Simulation summary

antimonselite (Sb2Se3), W(Sb) center, 4c Wyckoff site, 5 Se neighbors, mean distance 2.84 Å / r2SCAN+rVV10 (remark: this charge state isn't settled) / d_NN(W–Se) at q = -1 2.56 Å / distance of the W atom from the lattice site, charge -1 0.40 Å / d_NN(W–Se) at q = -2 2.54 Å / distance of the W atom from the lattice site, charge -2 0.27 Å